{"compound": "YHg", "space_group": "Pm-3m, #221", "system": "(110) surface plane, film 7.8 angstroms in thickness", "method": "r2SCAN", "E_vac − EF [eV]": 3.7}
{"compound": "Zn3CdCl8", "space_group": "R-3m, #166", "system": "neutral Cd antisite on the Zn site (Cd_Zn), 24-atom host supercell, chemical potentials taken from the elemental phases", "method": "r2SCAN", "remark": "doubtful: it includes the strain energy of another functional's geometry", "formation energy E_f [eV]": 0.1}
{"compound": "PtTe2", "space_group": "P-3m1", "system": "neutral H interstitial, 27-atom cell", "method": "PBE+D3(BJ)", "density of electronic states g(E) within roughly 0.4 eV on either side of the Fermi level [states/eV per atom]": 0.392}
{"compound": "c-boron arsenide", "system": "(110) surface plane, film 20.4 angstroms in thickness", "method": "LDA", "remark": "doubtful: it includes the strain energy of another functional's geometry", "E_surf [J/m^2]": 1.8}
{"compound": "HfTaNbC3", "space_group": "P3m1", "system": "Sc substituting for Ta, 1 in 4", "method": "SCAN", "density of electronic states g(E) within roughly 0.4 eV on either side of the Fermi level [states/eV per atom]": 0.242}
{"compound": "kyanite (Al2SiO5)", "space_group": "P-1", "method": "HSE06", "calculated widest gap in the density of states around EF [eV]": 7.720, "calculated E_LUMO − E_HOMO [eV]": 7.720, "measured": "band gap 9.4 eV (kyanite, 300 K, normal-incidence specular reflectance)"}
{"compound": "PbSiGe2", "space_group": "Pmn2_1, #31", "system": "(100) surface plane, film 8.4 angstroms in thickness", "method": "PBE", "E_vac − E_CBM [eV]": 4.4}
{"compound": "CdSnAs2", "space_group": "R-3m", "system": "(11-20) surface, 8.0 Å film", "method": "optB88-vdW", "E_surf [J/m^2]": 0.6}
{"compound": "Si5C", "space_group": "I-4m2, #119", "system": "B substituting for C (B_C), 1/5 substitution", "method": "PBE", "remark": "doubtful", "density of electronic states g(E) within roughly 0.4 eV on either side of the Fermi level [states/eV per atom]": 0.140}
{"compound": "CdHgS2", "space_group": "P3m1", "system": "(11-20) surface, 4.2 Å film", "method": "RPBE", "ionization potential [eV]": 5.8}
{"compound": "InSe", "space_group": "Pnnm", "system": "(010) surface, 16.7 Å film", "method": "PW91", "remark": "doubtful: it includes the strain energy of another functional's geometry", "E_surf [J/m^2]": 0.6}
{"compound": "CdPSe3", "space_group": "R-3, #148", "system": "S substituting for P (S_P), 25% S substitution", "method": "r2SCAN+D3(BJ)", "remark": "doubtful: the moment doesn't fit the electron count, so bands are partly filled on this k-mesh", "net spin magnetic moment per cell [μ_B]": 0.875, "largest local magnetic moment (spin contribution) [μ_B]": 0.169}
{"compound": "CsRbTl2Cl6", "space_group": "F-43m, #216", "method": "PBEsol", "hole eff. mass (directional harmonic avg.) [m_0]": 0.574, "max. Γ phonon freq. (computed cell) [1/cm]": 224.0}
{"compound": "HgSbAsO6", "space_group": "P312, #149", "method": "WC", "remark": "doubtful: it includes the strain energy of another functional's geometry", "formation enthalpy [eV atom⁻¹]": -1.1}
{"compound": "Zn3S2Se", "space_group": "P3m1, #156", "system": "(11-20) surface plane, film 5.8 angstroms in thickness", "method": "PBEsol", "average distance from each atom to its closest neighbor [Å]": 2.291, "film thickness t from the outermost nuclear positions [Å]": 4.354, "shortest interatomic contact [Å]": 2.248}
{"compound": "In2GaSe3", "system": "sheet", "method": "PBE", "ionization potential [eV]": 5.9}
{"compound": "TaNbC2", "space_group": "R-3m, #166", "system": "P substituting for C (P_C), 1/14 substitution", "method": "r2SCAN", "lattice parameter a [Å]": 3.199, "c-axis lattice parameter [Å]": 15.68, "doped-site bond distance d_avg, averaged over the 6 nearest neighbours [Å]": 2.437, "ΔV/V (per-atom volumes) [%]": 3.357}
{"compound": "Y3Cu2", "space_group": "P6_3/m, #176", "method": "PBE+rVV10L", "density of electronic states g(E) within roughly 0.4 eV on either side of the Fermi level [states/eV per atom]": 1.120}
{"compound": "Ti3Co2NiSi3", "space_group": "Amm2, #38", "system": "(110) surface plane, film 5.2 angstroms in thickness", "method": "PBEsol", "density of electronic states g(E) within roughly 0.2 eV on either side of the Fermi level [states/eV per atom]": 0.956}
{"compound": "Mo4S5Te2Se", "space_group": "Pm, #6", "method": "LDA", "formation energy referenced to the Pm phases of Mo4S5Se3 and Mo4S5Te3 [meV per atom]": -10.56}
{"compound": "NbSSe", "space_group": "R3m, #160", "system": "2D sheet, thickness of 3 layers", "method": "vdW-DF", "calculated band gap Eg [eV]": 0.0}
{"compound": "GaP (gallium phosphide)", "system": "(110) surface plane, film 9.6 angstroms in thickness", "method": "LDA", "E_vac − E_CBM [eV]": 4.6, "measured": "electron affinity 3.45 eV (single crystal, (110) face, cleaved surface, approximate preliminary value, photoemission)"}
{"compound": "Ga2AlPSb2", "space_group": "P3m1, #156", "system": "neutral Al-site vacancy (V_Al), 24-atom host supercell, chemical potentials taken from the elemental phases", "method": "PBE", "formation energy E_f [eV]": 2.4}
{"compound": "MgAg", "space_group": "R-3m", "system": "(10-10) surface, 5.2 Å film", "method": "PBE", "remark": "doubtful", "density of electronic states g(E) within roughly 0.2 eV on either side of the Fermi level [states/eV per atom]": 0.429}